Relaxed structures from a DFT study of N on O's site near the interface of amorphous SiO2 on amorphous InGaZnO4

They can include metastable forms and reference structures, such as a clean host or a free molecule. Learned potentials proposed many of the starting structures, and made any amorphous part.

A periodic cell (Ga20In20NO149Si35Zn20, charge +5), relaxed in HSE06:
245
Lattice="11 0 0 0 11 0 0 0 26.3236" pbc="T T T"
Si 9.388 10.024 0.069
O 7.731 10.009 0.217
O 6.753 1.847 0.333
Zn 8.799 2.024 0.283
O 4.595 10.296 0.349
Zn 0.574 5.755 0.413
O 9.953 0.497 0.494
O 1.699 7.396 0.541
Ga 6.269 0.104 0.638
O 1.951 2.354 0.607
O 4.669 3.651 0.601
O 1.883 10.27 0.675
In 5.474 5.76 0.944
O 9.682 5.904 1.06
O 6.81 7.383 1.085
O 10.093 8.978 1.09
In 0.821 0.833 1.524
Zn 2.978 3.6 1.802
Ga 1.02 8.69 1.818
O 9.207 3.115 1.851
In 8.769 7.524 1.851
O 1.179 4.712 2.081
Zn 4.54 9.617 2.482
O 6.173 10.972 2.455
Ga 10.734 3.683 2.658
O 4.381 5.56 2.662
O 2.701 8.63 2.792
O 0.011 7.503 3.037
Zn 8.025 2.374 3.081
O 0.643 10.32 3.057
O 0.505 2.081 3.191
O 3.601 0.105 3.366
O 3.583 2.971 3.531
O 6.313 2.979 3.491
Zn 3.717 7.164 3.62
O 8.247 8.585 3.6
Zn 0.954 5.934 3.667
Ga 5.414 4.551 3.815
Zn 7.442 10.32 3.773
In 5.133 1.34 3.854
O 6.962 5.67 3.901
Ga 2.246 10.098 4.017
O 5.192 8.422 4.052
O 8.594 0.895 4.187
O 10.327 4.521 4.308
In 10.679 0.737 4.598
Zn 6.833 7.492 4.675
In 10.038 8.249 4.712
O 2.424 6.332 4.872
Ga 2.652 2.337 4.958
In 8.447 5.016 5.119
O 6.218 0.063 5.27
O 1.787 0.756 5.327
O 4.814 4.846 5.554
O 2.652 9.195 5.599
O 10.72 9.929 5.633
Zn 5.01 9.422 5.744
O 8.671 7.016 5.806
O 4.42 2.114 5.876
O 1.833 3.673 5.955
Zn 10.894 3.62 6.095
O 0.216 7.191 6.145
O 7.358 3.335 6.212
Ga 3.06 5.054 6.157
In 7.789 1.184 6.283
O 9.986 1.857 6.331
Ga 1.956 7.673 6.383
O 6.141 7.976 6.709
Ga 5.494 3.608 6.801
O 9.506 4.788 7.04
In 2.012 10.591 7.141
O 8.219 10.288 7.239
O 3.12 6.504 7.344
Ga 4.553 1.009 7.351
Ga 9.959 6.627 7.375
Zn 10.062 10.214 7.377
O 4.324 10.209 7.452
Zn 5.152 6.675 7.754
Ga 7.415 8.72 7.795
O 3.861 3.979 7.877
O 6.123 1.706 7.96
Ga 8.062 4.004 7.986
O 6.333 4.874 8.042
O 2.891 1.262 8.142
O 1.684 8.719 8.137
Zn 10.412 1.8 8.317
O 0.368 0.102 8.369
O 8.684 7.498 8.531
Ga 2.485 2.973 8.614
O 0.656 3.3 8.689
O 0.325 6.216 8.696
O 8.586 2.401 8.779
In 2.243 7 9.314
O 4.371 7.717 9.353
O 6.774 9.337 9.43
In 4.594 9.701 9.526
Ga 10.861 4.713 9.602
Zn 5.038 4.408 9.665
O 8.943 4.83 9.709
Ga 6.357 1.482 9.834
Zn 0.908 9.684 9.868
Ga 8.201 6.541 10.132
O 4.924 0.525 10.295
O 3.162 2.985 10.351
O 6.283 3.196 10.505
O 3.613 5.655 10.491
O 6.48 6.232 10.583
In 8.321 9.928 10.639
O 2.702 10.12 10.726
O 10.284 10.471 10.679
In 8.277 3.081 10.851
Ga 4.891 6.939 11.023
O 1.353 7.949 11.023
O 7.679 0.914 11.097
In 3.129 1.111 11.181
O 0.645 4.956 11.238
Zn 2.533 4.371 11.495
O 9.238 7.137 11.467
O 10.009 2.616 11.632
Ga 10.579 0.876 11.851
O 1.288 1.451 12.13
O 4.627 8.432 12.141
In 0.171 6.783 12.304
O 7.675 9.269 12.438
In 2.53 8.939 12.553
Zn 0.154 3.757 12.844
N 5.398 4.803 12.985
O 4.488 5.802 13.083
Zn 7.787 0.447 13.227
O 3.61 0.846 13.196
Zn 8.561 7.679 13.227
Ga 6.056 8.9 13.213
O 9.786 10.978 13.321
O 5.028 3.767 13.411
O 2.233 4.359 13.41
O 2.197 7.013 13.478
O 10.284 5.362 13.641
O 10.373 8.302 13.612
O 6.018 10.691 13.646
O 1.22 10.127 13.823
Si 2.958 5.676 13.989
Si 10.633 9.793 14.127
In 1.71 1.249 14.197
O 6.778 7.499 14.195
Si 4.713 0.41 14.296
O 10.907 2.423 14.252
O 8.111 2.063 14.393
O 3.947 10.096 14.972
O 5.177 1.639 15.145
Si 9.556 2.429 15.129
Si 9.891 5.375 15.216
O 6.557 5.05 15.306
In 6.513 3.071 15.449
O 8.758 6.521 15.419
O 3.48 5.644 15.499
Si 7.119 6.524 15.497
O 9.235 3.941 15.635
O 10.175 9.943 15.669
O 2.359 1.714 15.999
O 0.211 5.615 16.092
O 9.818 1.455 16.368
Si 4.026 9.817 16.591
O 6.64 7.235 16.848
Si 9.541 10.921 16.795
O 4.222 8.278 16.931
O 7.931 10.791 16.86
O 4.622 3.741 16.954
Si 3.686 5.103 17.022
O 5.401 10.537 16.979
O 2.744 10.452 17.303
Si 2.505 1.064 17.449
O 6.395 1.915 17.532
O 2.215 4.82 17.617
Si 0.694 5.416 17.624
Si 6.631 0.258 17.675
Si 5.343 7.466 17.792
O 4.559 6.062 17.988
Si 5.003 2.65 18.111
O 10.203 10.664 18.225
O 3.805 1.625 18.26
O 0.686 6.887 18.284
O 1.236 1.344 18.363
O 10.669 4.429 18.386
Si 10.959 0.773 19.143
O 5.897 8.228 19.116
O 6.631 10.824 19.219
O 9.962 2.024 19.367
O 5.428 3.364 19.463
Si 10.366 3.547 19.714
O 2.663 7.958 19.683
Si 1.161 7.346 19.75
Si 5.909 9.605 20.021
O 4.343 9.883 20.299
O 0.2 8.471 20.392
O 0.418 0.105 20.515
O 3.183 4.272 20.488
O 0.72 3.49 20.594
O 9.133 4.166 20.575
O 1.184 6.044 20.7
Si 4.744 4.024 20.761
Si 3.352 8.765 20.909
O 5.441 5.463 21.023
Si 1.742 4.599 21.123
Si 0.659 9.735 21.307
O 6.602 9.538 21.47
O 2.205 9.53 21.735
O 4.113 7.683 21.851
O 4.931 3.037 22.017
Si 8.805 3.976 22.141
Si 5.048 6.44 22.246
O 7.525 3.046 22.428
O 1.866 4.618 22.733
O 10.838 9.822 22.67
O 6.067 0.839 22.775
O 10.156 3.423 22.841
O 8.899 8.066 22.813
Si 6.113 2.432 22.928
O 8.538 5.415 22.858
O 6.416 7.023 22.854
Si 6.732 10.372 22.868
O 8.327 10.62 23.077
Si 7.96 6.851 23.256
Si 9.447 9.501 23.346
O 4.327 5.494 23.367
Si 2.898 4.954 23.907
O 6.099 9.611 24.142
Si 10.57 3.385 24.394
O 5.798 2.855 24.474
O 0.705 2.252 24.642
O 2.971 3.576 24.786
O 2.373 6.212 24.804
O 7.904 6.87 24.895
O 9.742 9.49 24.935
O 2.946 0.798 25.103
O 9.117 3.097 25.119
O 10.898 4.821 25.111
O 2.942 8.979 25.07
Si 2.188 2.249 25.308
In 6.378 8.258 25.568
In 8.781 5.137 25.725
Si 2.87 7.472 25.697
Si 3.098 10.376 25.903
Si 5.944 3.171 26.038
O 4.443 7.185 26.114
O 6.88 4.499 26.294

A periodic cell (Ga20In20NO149Si35Zn20, charge +4, net moment 1 μB), relaxed in HSE06:
245
Lattice="11 0 0 0 11 0 0 0 26.3236" pbc="T T T"
Si 9.377 10.031 0.086
O 7.718 10.054 0.235
O 6.762 1.868 0.334
Zn 8.809 2.026 0.293
O 4.618 10.305 0.318
O 9.978 0.496 0.491
Zn 0.558 5.76 0.451
O 1.679 7.412 0.546
O 1.94 2.392 0.625
O 4.673 3.673 0.565
Ga 6.253 0.143 0.701
O 1.901 10.293 0.688
In 5.487 5.79 0.933
O 9.653 5.866 1.067
O 6.819 7.403 1.086
O 10.075 8.97 1.095
In 0.839 0.852 1.535
Zn 3.033 3.671 1.789
Ga 0.997 8.693 1.849
O 9.287 2.941 1.942
In 8.775 7.498 1.89
O 1.166 4.724 2.107
O 6.133 10.981 2.5
O 4.353 5.531 2.62
Zn 4.536 9.62 2.573
Ga 10.733 3.704 2.703
O 2.657 8.634 2.828
O 10.958 7.502 3.046
O 0.618 10.367 3.042
Zn 7.978 2.32 3.132
O 0.641 2.136 3.325
O 3.557 0.118 3.365
O 3.55 2.941 3.518
O 6.265 2.948 3.46
Zn 3.68 7.138 3.636
O 8.213 8.551 3.617
Zn 0.886 5.939 3.744
Ga 5.426 4.553 3.78
Zn 7.386 10.271 3.812
O 6.98 5.644 3.858
In 5.06 1.345 4.007
O 5.168 8.368 4.072
Ga 2.213 10.109 4.065
O 8.572 0.834 4.212
O 10.284 4.536 4.314
In 10.627 0.662 4.642
Ga 2.197 2.358 4.559
Zn 6.808 7.443 4.722
In 9.971 8.202 4.76
O 2.395 6.325 4.87
In 8.404 4.96 5.155
O 1.768 0.721 5.323
O 6.198 10.953 5.29
O 4.803 4.901 5.485
O 2.68 9.179 5.617
O 10.783 9.846 5.616
O 1.736 3.684 5.767
O 8.618 6.958 5.819
Zn 4.981 9.347 5.812
O 4.681 2.107 5.994
Ga 3.03 4.998 6.142
O 0.182 7.129 6.145
O 7.363 3.291 6.235
Zn 10.862 3.603 6.185
O 9.976 1.814 6.327
In 7.775 1.079 6.356
Ga 1.919 7.667 6.396
Ga 5.463 3.669 6.726
O 6.125 7.924 6.76
O 9.479 4.747 7.072
O 8.327 10.11 7.124
In 2.127 10.588 7.19
O 3.096 6.506 7.319
Ga 4.686 0.943 7.409
Ga 9.947 6.569 7.413
Zn 10.16 10.123 7.394
O 4.332 10.14 7.542
O 3.764 4.008 7.721
Zn 5.065 6.704 7.836
Ga 7.434 8.664 7.825
O 6.367 1.274 8.031
Ga 8.042 3.924 8.015
O 6.314 4.798 8.053
O 1.645 8.686 8.118
O 3.007 1.255 8.172
Zn 10.475 1.759 8.311
O 0.435 0.09 8.35
O 8.64 7.384 8.548
Ga 2.538 2.968 8.605
O 0.693 3.299 8.634
O 0.32 6.178 8.697
O 8.699 2.376 8.79
In 2.263 6.946 9.311
O 4.381 7.641 9.473
O 6.882 9.295 9.488
Ga 10.876 4.671 9.614
In 4.675 9.597 9.678
Zn 5.209 4.443 9.778
O 8.947 4.804 9.773
Ga 6.507 1.228 9.879
Zn 0.951 9.642 9.856
Ga 8.129 6.47 10.17
O 3.17 2.946 10.338
O 6.387 3.023 10.326
O 4.996 0.433 10.417
O 3.598 5.544 10.361
O 6.419 6.087 10.672
O 2.701 10.1 10.73
O 10.355 10.413 10.683
In 8.478 9.633 10.77
In 8.332 2.99 10.853
O 1.347 7.924 10.987
O 7.837 0.781 11.133
In 3.148 1.083 11.144
O 0.656 4.977 11.235
Ga 4.794 6.745 11.296
O 9.135 7.354 11.41
Zn 2.614 4.348 11.517
O 10.08 2.614 11.633
Ga 10.602 0.854 11.822
O 1.309 1.412 12.117
O 4.641 8.532 12.091
In 0.158 6.808 12.293
In 2.522 8.926 12.544
N 5.198 3.815 12.588
O 7.689 9.327 12.609
Zn 0.237 3.796 12.846
O 4.378 5.948 12.949
O 6.272 3.748 12.984
Zn 7.821 0.397 13.206
O 3.621 0.94 13.175
Ga 6.005 8.959 13.245
Zn 8.537 7.69 13.341
O 9.845 10.998 13.33
O 2.239 4.432 13.398
O 2.068 7.084 13.499
O 10.214 5.381 13.588
O 10.363 8.321 13.611
O 6.003 10.751 13.694
Si 3.041 5.791 13.862
O 1.246 10.123 13.859
Si 10.659 9.805 14.139
In 1.725 1.256 14.178
O 6.671 7.525 14.209
Si 4.707 0.514 14.289
O 10.951 2.482 14.262
O 8.159 2.005 14.404
O 3.9 10.23 14.98
O 5.153 1.801 15.066
Si 9.592 2.432 15.112
Si 9.827 5.393 15.163
O 8.674 6.535 15.32
In 6.611 3.099 15.423
O 6.475 5.067 15.352
O 3.47 5.731 15.431
Si 7.026 6.541 15.48
O 9.186 3.948 15.591
O 10.166 9.954 15.679
O 2.313 1.717 16.012
O 0.105 5.673 16.081
O 9.88 1.486 16.372
Si 4.023 9.898 16.577
Si 9.559 10.958 16.794
O 4.559 3.806 16.939
Si 3.646 5.178 16.936
O 6.638 7.258 16.862
O 4.243 8.356 16.878
O 5.408 10.626 16.931
O 7.945 10.868 16.874
O 2.756 10.488 17.352
Si 2.494 1.099 17.466
O 6.386 1.988 17.498
O 2.17 4.893 17.544
Si 0.65 5.469 17.588
Si 6.626 0.333 17.656
Si 5.317 7.513 17.763
O 4.496 6.132 17.946
Si 4.979 2.725 18.067
O 3.807 1.673 18.248
O 10.211 10.697 18.231
O 0.645 6.931 18.276
O 1.25 1.374 18.421
O 10.651 4.47 18.382
O 5.862 8.282 19.092
Si 10.949 0.808 19.16
O 6.597 10.886 19.198
O 9.95 2.064 19.369
O 5.429 3.402 19.435
Si 10.356 3.59 19.708
Si 1.149 7.383 19.733
O 2.643 8.013 19.66
Si 5.891 9.655 19.996
O 4.33 9.93 20.307
O 0.186 8.496 20.399
O 0.362 0.134 20.547
O 3.171 4.267 20.477
O 0.703 3.53 20.596
O 9.133 4.213 20.587
Si 4.737 4.042 20.735
O 1.203 6.08 20.682
Si 3.337 8.804 20.894
O 5.409 5.491 20.994
Si 1.74 4.63 21.111
Si 0.64 9.758 21.317
O 6.609 9.577 21.434
O 2.193 9.568 21.726
O 4.089 7.709 21.831
O 4.945 3.062 21.997
Si 8.809 4.002 22.151
Si 5.029 6.467 22.219
O 7.535 3.059 22.422
O 1.866 4.656 22.723
O 10.843 9.818 22.698
O 6.071 0.858 22.77
O 6.412 7.043 22.79
O 8.894 8.076 22.808
Si 6.737 10.388 22.845
Si 6.119 2.452 22.915
O 10.155 3.445 22.856
O 8.529 5.427 22.901
O 8.332 10.636 23.057
Si 7.933 6.878 23.25
O 4.323 5.523 23.355
Si 9.437 9.509 23.352
Si 2.894 4.985 23.903
O 6.108 9.597 24.098
Si 10.572 3.41 24.408
O 5.812 2.878 24.461
O 0.704 2.275 24.655
O 2.959 3.605 24.784
O 2.375 6.24 24.803
O 7.852 6.908 24.886
O 9.703 9.492 24.945
O 2.948 0.83 25.122
O 9.127 3.121 25.145
O 10.9 4.854 25.109
O 2.93 9.003 25.076
Si 2.187 2.278 25.324
In 6.362 8.332 25.607
In 8.773 5.185 25.681
Si 2.857 7.498 25.709
Si 3.108 10.398 25.913
Si 5.959 3.189 26.028
O 4.432 7.218 26.13
O 6.895 4.516 26.293

A periodic cell (Ga20In20NO149Si35Zn20, charge +3), relaxed in HSE06:
245
Lattice="11 0 0 0 11 0 0 0 26.3236" pbc="T T T"
Si 9.343 10.022 0.106
O 7.681 10.015 0.202
O 4.614 10.253 0.24
O 6.692 1.833 0.315
Zn 8.75 2.042 0.392
O 9.91 0.491 0.543
Zn 0.481 5.722 0.501
O 1.61 7.378 0.54
O 1.92 2.348 0.607
O 4.596 3.65 0.55
Ga 6.219 0.105 0.685
O 1.898 10.266 0.684
In 5.403 5.743 0.943
O 9.58 5.912 1.047
O 6.712 7.394 1.113
O 10.011 8.952 1.126
In 0.821 0.799 1.545
Zn 2.923 3.584 1.842
In 8.673 7.502 1.892
Ga 0.964 8.627 1.885
O 9.095 3.108 1.97
O 1.068 4.664 2.135
O 6.112 10.86 2.477
Zn 4.552 9.496 2.607
O 4.316 5.486 2.659
Ga 10.646 3.621 2.762
O 2.66 8.531 2.821
O 0.626 10.25 3.037
O 10.946 7.427 3.07
O 0.43 2.007 3.211
Zn 7.912 2.359 3.229
O 6.126 2.898 3.241
O 3.563 10.992 3.364
O 3.412 2.842 3.529
Zn 3.648 7.064 3.686
O 8.173 8.508 3.661
Ga 5.413 4.498 3.79
Zn 0.853 5.849 3.77
Zn 7.395 10.267 3.841
In 5.036 1.28 3.903
O 6.941 5.599 3.921
O 5.133 8.305 4.147
Ga 2.203 10.02 4.054
O 8.553 0.83 4.2
O 10.255 4.474 4.41
In 10.623 0.638 4.606
Zn 6.782 7.393 4.761
In 9.953 8.097 4.774
O 2.36 6.228 4.919
Ga 2.539 2.261 5.002
O 1.72 0.638 5.338
In 8.326 4.893 5.283
O 6.176 10.997 5.282
O 4.735 4.707 5.495
O 2.607 9.093 5.621
O 10.684 9.799 5.585
Zn 5.009 9.378 5.829
O 4.266 1.976 5.859
O 7.218 3.179 5.866
O 8.599 6.904 5.882
O 1.742 3.593 6.041
Zn 10.79 3.559 6.2
Ga 3.037 4.956 6.215
O 0.152 7.041 6.199
In 7.779 1.17 6.349
O 9.991 1.761 6.329
Ga 1.896 7.574 6.419
Ga 5.516 3.505 6.724
O 6.117 7.938 6.791
O 9.332 4.633 7.221
O 8.215 10.192 7.19
In 2.021 10.487 7.173
Zn 10.058 10.096 7.334
Ga 4.461 0.971 7.419
O 3.114 6.448 7.367
Ga 9.92 6.459 7.469
O 4.282 10.161 7.527
O 6.033 1.779 7.779
O 3.795 3.885 7.811
Ga 7.437 8.65 7.837
O 6.31 4.867 7.878
Zn 5.128 6.656 7.887
O 1.61 8.616 8.131
O 2.798 1.207 8.202
Zn 10.328 1.681 8.342
O 0.336 10.995 8.34
Ga 7.896 3.944 8.443
O 8.403 2.095 8.567
Ga 2.384 2.94 8.579
O 8.668 7.406 8.583
O 0.556 3.175 8.789
O 0.294 6.06 8.758
In 2.234 6.951 9.338
O 4.393 7.693 9.47
O 6.88 9.371 9.468
Ga 6.669 1.527 9.614
Zn 4.881 4.25 9.585
In 4.716 9.669 9.671
Ga 10.809 4.589 9.756
O 8.897 4.752 9.911
Zn 0.919 9.7 9.882
O 6.572 3.344 9.981
O 5.092 0.645 10.091
Ga 8.198 6.545 10.228
O 3.197 3.011 10.288
O 3.591 5.581 10.352
O 6.508 6.242 10.732
In 8.387 10.047 10.666
O 2.753 10.18 10.692
O 10.33 10.612 10.681
O 1.366 8.017 10.998
In 3.236 1.139 11.074
O 7.706 1.039 11.189
Ga 4.839 6.778 11.238
O 0.713 5.008 11.288
O 9.994 2.773 11.547
In 8.041 3.282 11.52
Zn 2.639 4.383 11.543
O 9.287 7.213 11.486
Ga 10.603 1.053 11.819
O 4.677 8.629 12.041
O 1.347 1.573 12.067
In 0.225 6.852 12.337
O 5.279 3.591 12.406
In 2.579 8.998 12.534
O 7.725 9.401 12.464
N 6.326 3.523 12.939
Zn 0.249 3.86 12.873
O 4.402 6.063 12.912
O 3.663 0.864 13.104
Zn 8.598 7.778 13.223
Ga 6.073 8.978 13.166
O 9.857 0.092 13.297
Zn 7.845 0.428 13.261
O 2.306 4.487 13.422
O 2.1 7.156 13.513
O 10.246 5.428 13.633
O 10.396 8.407 13.607
O 6.055 10.739 13.737
Si 3.101 5.867 13.846
O 1.264 10.221 13.797
In 1.761 1.332 14.118
Si 10.682 9.897 14.1
O 10.926 2.504 14.23
O 6.824 7.614 14.161
Si 4.715 0.47 14.273
O 8.161 2.07 14.382
O 3.897 10.196 14.958
O 5.086 1.758 15.088
Si 9.579 2.49 15.12
In 6.463 3.2 15.218
Si 9.861 5.44 15.205
O 6.517 5.179 15.292
O 3.528 5.795 15.419
O 8.746 6.595 15.433
Si 7.104 6.632 15.462
O 9.207 3.999 15.605
O 10.201 10.044 15.643
O 2.267 1.772 15.976
O 0.172 5.664 16.093
O 9.854 1.542 16.379
Si 4.011 9.906 16.568
Si 9.56 0.003 16.776
O 6.625 7.373 16.803
O 4.627 3.832 16.867
Si 3.702 5.205 16.907
O 4.187 8.371 16.927
O 5.411 10.607 16.914
O 7.951 10.867 16.854
O 2.745 10.54 17.309
Si 2.482 1.149 17.424
O 6.389 1.975 17.479
O 2.236 4.897 17.535
Si 6.626 0.337 17.632
Si 0.709 5.462 17.597
Si 5.325 7.547 17.749
O 4.561 6.134 17.929
Si 5.011 2.739 18.014
O 3.796 1.732 18.188
O 10.217 10.723 18.208
O 0.693 6.93 18.272
O 1.25 1.406 18.402
O 10.706 4.473 18.403
Si 10.958 0.822 19.146
O 5.874 8.286 19.091
O 6.596 10.885 19.176
O 9.952 2.071 19.373
O 5.419 3.429 19.392
Si 10.361 3.594 19.722
Si 1.169 7.378 19.737
O 2.661 8.009 19.678
Si 5.904 9.66 19.992
O 4.344 9.926 20.327
O 0.197 8.49 20.392
O 0.379 0.13 20.523
O 3.159 4.248 20.461
O 0.696 3.512 20.624
O 9.139 4.217 20.602
Si 4.728 4.03 20.71
O 1.204 6.068 20.674
Si 3.346 8.804 20.914
O 5.382 5.483 20.994
Si 1.738 4.618 21.112
Si 0.639 9.758 21.309
O 6.638 9.584 21.419
O 2.19 9.571 21.729
O 4.082 7.703 21.855
O 4.94 3.034 21.958
Si 8.795 4.001 22.167
Si 5.016 6.45 22.229
O 7.511 3.066 22.418
O 1.859 4.652 22.716
O 10.822 9.819 22.677
O 6.07 0.844 22.771
O 6.408 7.024 22.772
Si 6.733 10.373 22.848
Si 6.1 2.441 22.91
O 10.122 3.424 22.886
O 8.521 5.424 22.921
O 8.89 8.066 22.862
O 8.323 10.626 23.09
Si 7.914 6.87 23.284
O 4.311 5.506 23.365
Si 9.438 9.507 23.381
Si 2.878 4.96 23.908
O 6.085 9.549 24.065
O 5.767 2.87 24.447
Si 10.524 3.37 24.445
O 0.669 2.242 24.656
O 2.931 3.564 24.755
O 2.336 6.206 24.8
O 7.79 6.888 24.912
O 9.741 9.517 24.965
O 2.917 0.793 25.091
O 10.851 4.813 25.146
O 2.874 8.964 25.061
O 9.082 3.071 25.18
Si 2.159 2.242 25.314
In 6.276 8.319 25.621
In 8.712 5.144 25.707
Si 2.794 7.467 25.711
Si 3.081 10.364 25.89
Si 5.891 3.161 26.027
O 4.365 7.187 26.138
O 6.824 4.493 26.288

A periodic cell (Ga20In20O150Si35Zn20), relaxed in r2SCAN:
245
Lattice="11 0 0 0 11 0 0 0 26.3236" pbc="T T T"
Si 9.365 10.028 0.147
O 7.698 10.025 0.189
O 4.682 10.231 0.172
O 6.716 1.829 0.291
O 4.596 3.635 0.516
O 1.568 7.381 0.528
O 9.931 0.492 0.608
Zn 8.756 2.061 0.569
O 1.953 2.382 0.629
Zn 0.488 5.687 0.56
Ga 6.249 0.119 0.721
O 1.946 10.296 0.679
In 5.414 5.73 0.949
O 9.588 5.874 1.06
O 10.002 8.913 1.139
O 6.694 7.398 1.167
In 0.891 0.802 1.606
Zn 2.917 3.671 1.89
Ga 0.913 8.572 1.938
In 8.678 7.437 1.981
O 9.038 3.107 2.14
O 1.067 4.666 2.174
O 6.125 10.789 2.486
O 4.26 5.404 2.622
Zn 4.596 9.411 2.648
Ga 10.648 3.606 2.827
O 2.63 8.462 2.82
O 6.082 2.849 3.086
O 10.886 7.394 3.105
O 0.624 10.208 3.053
O 3.546 10.943 3.238
O 0.459 1.999 3.262
Zn 7.879 2.398 3.512
O 3.385 2.798 3.515
Ga 5.437 4.444 3.737
Zn 3.631 6.991 3.668
O 8.155 8.473 3.719
In 5.019 1.234 3.865
O 6.964 5.566 3.879
Zn 0.786 5.841 3.901
Zn 7.368 10.211 3.909
O 5.126 8.203 4.132
Ga 2.234 9.979 4.051
O 8.573 0.729 4.234
O 10.306 4.481 4.463
In 10.65 0.584 4.655
Zn 6.766 7.323 4.822
O 2.394 6.161 4.918
In 9.937 8.139 4.853
Ga 2.553 2.258 5.022
O 1.79 0.598 5.311
In 8.314 4.87 5.345
O 6.1 10.909 5.285
O 4.782 4.646 5.445
O 7.262 3.017 5.608
O 2.698 9.036 5.603
O 10.861 9.757 5.69
O 4.304 1.957 5.824
O 8.596 6.89 5.929
Zn 4.95 9.251 5.856
O 1.828 3.55 6.174
Zn 10.854 3.552 6.239
Ga 3.134 4.952 6.248
O 0.186 6.946 6.151
O 10.059 1.76 6.325
In 7.834 1.061 6.373
Ga 1.927 7.529 6.414
Ga 5.6 3.439 6.658
O 6.085 7.828 6.817
O 8.313 10.022 6.973
O 9.408 4.582 7.219
In 2.02 10.454 7.157
Ga 4.505 0.908 7.353
O 3.129 6.421 7.386
Ga 9.961 6.426 7.479
Zn 10.121 9.895 7.47
O 4.276 10.109 7.537
O 6.559 4.801 7.615
O 6.09 1.714 7.722
O 3.949 3.867 7.831
Ga 7.467 8.586 7.77
O 2.845 1.196 8.146
O 1.546 8.577 8.092
Zn 5.365 6.571 8.179
Zn 10.371 1.636 8.326
Ga 7.971 3.887 8.445
O 0.362 10.978 8.377
O 8.445 2.026 8.525
Ga 2.429 2.936 8.48
O 8.717 7.39 8.594
O 0.596 3.135 8.782
O 0.31 6.016 8.774
In 2.233 6.906 9.321
O 6.869 9.439 9.335
O 4.266 7.712 9.504
Ga 6.709 1.476 9.581
Zn 4.864 4.133 9.677
In 4.731 9.672 9.666
Ga 10.834 4.524 9.761
O 6.605 3.323 9.906
O 8.928 4.713 9.901
Zn 0.957 9.681 9.874
O 5.114 0.662 10.11
O 3.194 2.998 10.25
O 6.364 6.337 10.203
Ga 8.183 6.47 10.199
O 3.612 5.527 10.381
In 8.462 9.966 10.552
O 2.758 10.189 10.71
O 10.424 10.522 10.776
O 1.357 7.997 10.981
O 7.772 1.015 11.144
In 3.271 1.147 11.091
Ga 4.827 6.762 11.211
O 0.735 4.99 11.293
O 10.043 2.748 11.502
In 8.045 3.218 11.523
Zn 2.641 4.327 11.545
O 9.214 7.154 11.501
Ga 10.649 1.035 11.793
O 4.705 8.648 12.002
O 1.385 1.594 12.085
In 0.201 6.849 12.305
O 7.746 9.414 12.405
In 2.577 8.971 12.508
O 6.119 3.67 12.627
O 7.301 4.699 12.734
Zn 0.235 3.836 12.827
O 4.458 6.121 12.929
Zn 7.869 0.437 13.134
Ga 6.086 9.034 13.119
O 3.745 1.072 13.152
Zn 8.574 7.78 13.221
O 9.891 0.143 13.334
O 2.389 4.454 13.423
O 2.095 7.129 13.5
O 10.299 5.434 13.632
O 10.386 8.429 13.58
O 6.082 10.787 13.705
Si 3.136 5.867 13.824
O 1.293 10.231 13.837
In 1.795 1.371 14.129
O 8.196 2.164 14.142
Si 10.696 9.915 14.093
O 6.786 7.669 14.155
Si 4.802 0.599 14.289
O 10.966 2.565 14.26
In 6.459 3.444 14.659
Si 9.543 2.523 15.027
O 3.933 10.358 14.993
O 5.311 1.827 15.14
Si 9.826 5.451 15.172
O 3.508 5.819 15.418
O 8.699 6.608 15.372
O 6.399 5.249 15.493
Si 7.051 6.685 15.452
O 9.159 4.017 15.564
O 10.201 10.028 15.648
O 2.33 1.848 15.989
O 0.102 5.7 16.116
O 9.746 1.553 16.292
Si 3.995 9.974 16.581
Si 9.529 0.016 16.735
O 6.608 7.488 16.787
O 4.554 3.83 16.882
Si 3.691 5.212 16.899
O 4.134 8.419 16.903
O 7.931 10.821 16.868
O 5.388 10.614 17.032
O 2.713 10.593 17.326
Si 2.503 1.217 17.439
O 2.207 4.941 17.538
O 6.423 1.956 17.607
Si 0.684 5.502 17.596
Si 6.641 0.348 17.681
Si 5.287 7.592 17.716
O 4.542 6.173 17.911
Si 5.048 2.76 17.989
O 3.817 1.755 18.232
O 10.222 10.793 18.171
O 0.688 6.979 18.27
O 1.241 1.502 18.388
O 10.686 4.531 18.445
Si 10.957 0.88 19.119
O 5.819 8.286 19.099
O 6.674 10.849 19.224
O 9.939 2.116 19.391
O 5.434 3.499 19.367
Si 1.179 7.412 19.732
O 2.678 8.037 19.691
Si 10.353 3.636 19.753
Si 5.918 9.651 20.005
O 3.159 4.277 20.439
O 0.202 8.524 20.386
O 4.363 9.961 20.365
O 0.395 0.164 20.487
O 0.696 3.536 20.648
Si 4.734 4.061 20.685
O 9.153 4.261 20.671
O 1.202 6.098 20.67
Si 3.359 8.833 20.935
O 5.374 5.516 20.998
Si 1.749 4.648 21.109
Si 0.638 9.8 21.297
O 6.653 9.533 21.434
O 2.188 9.604 21.732
O 4.94 3.048 21.93
O 4.085 7.728 21.886
Si 8.803 4.008 22.232
Si 5.03 6.471 22.25
O 7.505 3.077 22.433
O 6.067 0.834 22.715
O 1.881 4.684 22.709
O 10.806 9.868 22.655
O 6.442 7.024 22.762
Si 6.728 10.356 22.849
Si 6.085 2.433 22.893
O 10.11 3.39 22.949
O 8.924 8.069 22.908
O 8.538 5.423 23.024
O 8.315 10.629 23.109
Si 7.923 6.893 23.349
O 4.336 5.519 23.386
Si 9.45 9.531 23.413
Si 2.887 4.984 23.919
O 6.071 9.524 24.047
O 5.742 2.835 24.428
Si 10.541 3.328 24.512
O 0.709 2.214 24.667
O 2.937 3.586 24.749
O 2.329 6.244 24.773
O 7.778 6.932 24.967
O 9.794 9.569 24.985
O 2.98 0.821 25.093
O 2.876 8.977 25.055
O 10.888 4.79 25.165
Si 2.196 2.255 25.345
O 9.124 3.017 25.284
In 8.724 5.138 25.709
Si 2.774 7.484 25.726
In 6.237 8.382 25.702
Si 3.121 10.379 25.889
Si 5.895 3.145 26.012
O 6.824 4.49 26.226
O 4.338 7.191 26.167
